Simulation summary

transition state in the aqueous oxidation of the Si-H bond of SiH(GeH3)2-H (a cluster model of SiGe) by peracetic acid with HF, 3 further explicit waters, etchant at 1 mol/L, its parts already together, one-step oxidation; at this point: Si-O forms, H-O forms, Si-H breaks, O-O breaks and 4 H transfers / ωB97M-V/SMD//B3LYP-D4 / Si-H Wiberg bond order (bond to the leaving group) 0.65 / intrinsic atomic orbital charge on the central Si 0.59 e / intrinsic atomic orbital charge on the leaving H -0.11 e / Si-O Wiberg bond order (forming bond) 0.45